[RPBE on r²SCAN geometries] Al3Sc (Pm-3m, no. 221), K_Al center (remark: not checked against measurements): solution energy (against bulk K and bulk Al) = 4.22 eV
[PBEsol on r²SCAN geometries] Ni2Si (Pnma, no. 62), Zr_Ni center, most stable of the symmetry-inequivalent sites, chemical-potential limits from the pure elements or the onset of spontaneous vacancies, other compounds neglected (remark: not checked against measurements): solution energy (Ni-rich, Zr from bulk Zr) = 1.09 eV, solution energy (Si-rich, Zr from bulk Zr) = 0.15 eV
[PBEsol on r²SCAN geometries] NiSi2 (Fm-3m), Zn on Ni's site, rich limits set by the pure elements or spontaneous vacancies, ignoring other compounds (remark: not checked against measurements): solution energy (Ni-rich, Zn from bulk Zn) = 3.15 eV, solution energy (Si-rich, Zn from bulk Zn) = 1.79 eV
[RPBE on rescaled r²SCAN geometries] RhSi (Pnma), interstitial I, most stable site, I taken from I2 gas (remark: not checked against measurements; the lowest interstitial has a host atom off its site, which may take a high barrier to reach; the small cell strains the interstitial, raising its energy): solution energy (without zero-point energy) = 6.03 eV, solution energy (with zero-point energy from r2SCAN) = 6.05 eV
[HSE06 on r²SCAN geometries] single interstitial Ag atom in a-SiBCN:H with 8% H, charge state q = -1, electron chemical potential at midgap, average over the cells' most stable sites (remark: not checked against measurements; the glass is a bond-switching model; the guest binds to a flaw of the glass in some cells): solution energy (against a free Ag atom) = -1.40 eV
[r²SCAN] Ta2AlC (P6_3/mmc, no. 194), In_i center (remark: not checked against measurements; it pushes an atom of Al off its site): solution energy (against bulk In) = 2.86 eV
[RPBE on r²SCAN geometries] TiSi2 (Cmcm, no. 63), Cr_Si center, lowest-energy inequivalent site (remark: not checked against measurements): solution energy (against bulk Cr and bulk Si) = 1.01 eV
[RPBE on r²SCAN geometries] TaN (P-62m), Pt on N's site, rich limits set by the pure elements or spontaneous vacancies, ignoring other compounds (remark: not checked against measurements; may not be converged with the cell's size): solution energy (Ta-rich, Pt from bulk Pt) = 4.86 eV, solution energy (N-rich, Pt from bulk Pt) = 6.83 eV
[r²SCAN+rVV10 on rescaled r²SCAN geometries] V2AlC (P63/mmc), B trapped at a vacancy of Al, B next to 6 V and 6 Al, including the vacancy's formation, B taken from α-rhombohedral B, removed Al referred to the pure element (remark: not checked against measurements): solution energy (without zero-point energy) = 2.20 eV
[r²SCAN] added Cr atom in a-SiCN:H (H content 39 at.%), charge state q = +1, electron chemical potential at midgap, average over the cells' most stable sites (remark: not checked against measurements; the glass is a bond-switching model): solution energy (against bulk Cr) = 2.28 eV, solution energy (against a free Cr atom) = -1.21 eV
[RPBE on rescaled r²SCAN geometries] RuSi (Pm-3m, no. 221), He bound to the Si vacancy, He adjacent to 8 Ru and 6 Si, E_f(vacancy) included, reference states: He gas for the solute, pure Si for the removed atom (remark: not checked against measurements): solution energy (without zero-point energy) = 2.14 eV, solution energy (with zero-point energy from r2SCAN) = 2.23 eV
[PBEsol on rescaled r²SCAN geometries] ScAl (Pm-3m, no. 221), He bound to the Al vacancy, He adjacent to 8 Sc and 6 Al, E_f(vacancy) included, reference states: He gas for the solute, pure Al for the removed atom (remark: not checked against measurements): solution energy (without zero-point energy) = 3.02 eV, solution energy (with zero-point energy from r2SCAN) = 3.06 eV
[PBEsol on r²SCAN geometries] RuTi (Pm-3m), Na on Ti's site, rich limits set by the pure elements or spontaneous vacancies, ignoring other compounds (remark: not checked against measurements; may not be converged with the cell's size): solution energy (Ru-rich, Na from bulk Na) = 2.00 eV, solution energy (Ti-rich, Na from bulk Na) = 3.51 eV
[r²SCAN] extra Co atom in amorphous SiOₓ with x = 1.5, charge state q = +1, electron chemical potential at midgap, average over the cells' most stable sites (remark: not checked against measurements; the glass is a bond-switching model): solution energy (against bulk Co) = 2.69 eV, solution energy (against a free Co atom) = -1.94 eV
[r²SCAN] Ni3Si (Pm-3m, no. 221), Os_i center (remark: not checked against measurements; it pushes an atom of Ni off its site): solution energy (against bulk Os) = 4.87 eV
[PBEsol on r²SCAN geometries] CoSi2 (Fm-3m, no. 225), Ca_Si center (remark: not checked against measurements): solution energy (against bulk Ca and bulk Si) = 3.02 eV
[r²SCAN on r²SCAN+rVV10 geometries] amorphous GeSe2 network, one Cl2 molecule, energetically preferred site in one glass model, centered 2.97 Å from the nearest atom of the unperturbed network, closest approach Cl–Se at 2.90 Å (remark: not checked against measurements; a learned potential made the glass; for the intact gas, which may also react with the glass): solution energy (from the free gas, negative if bound) = 0.13 eV
[PBEsol on r²SCAN geometries] TiSi (Pnma), interstitial Al (remark: not checked against measurements; it pushes an atom of Si off its site): solution energy (against bulk Al) = 4.19 eV
[r²SCAN+rVV10 on rescaled r²SCAN geometries] MoP (P-6m2, no. 187), N bound to the P vacancy, N neighboring 6 Mo, incl. P vacancy formation, μ_N from N2(g), μ_P from pure P (remark: not checked against measurements): solution energy (without zero-point energy) = 2.05 eV, solution energy (with zero-point energy from r2SCAN) = 2.03 eV
[RPBE on r²SCAN geometries] Pd2Si (P-62m, no. 189), La_Pd center, most stable of the symmetry-inequivalent sites, chemical-potential limits from the pure elements or the onset of spontaneous vacancies, other compounds neglected (remark: not checked against measurements): solution energy (Pd-rich, La from bulk La) = 0.09 eV, solution energy (Si-rich, La from bulk La) = -0.90 eV
[RPBE on rescaled r²SCAN geometries] MoC (P-6m2, no. 187), F bound to the Mo vacancy, V_Mo-trapped F, 5 Mo/4 C coordination, host C relaxed away from lattice sites, V_Mo formation counted, referenced to F2(g) and pure Mo (remark: not checked against measurements): solution energy (without zero-point energy) = 4.50 eV, solution energy (with zero-point energy from r2SCAN) = 4.53 eV
[r²SCAN] ZrC (Fm-3m, no. 225), Fe_Zr center, rich limits from the elemental reference phases or the onset of spontaneous vacancy formation, neglecting secondary compound phases (remark: not checked against measurements): solution energy (Zr-rich, Fe from bulk Fe) = 4.25 eV, solution energy (C-rich, Fe from bulk Fe) = 3.10 eV
[RPBE on r²SCAN geometries] Mo2N (I4_1/amd, no. 141), Li_i center (remark: not checked against measurements; the host's order may not be its lowest; the perfect host can distort, which makes this less sure): solution energy (against bulk Li) = 3.10 eV
[RPBE on r²SCAN geometries] Mo2C (Pbcn, no. 60), In_Mo center (remark: not checked against measurements): solution energy (against bulk In and bulk Mo) = 2.86 eV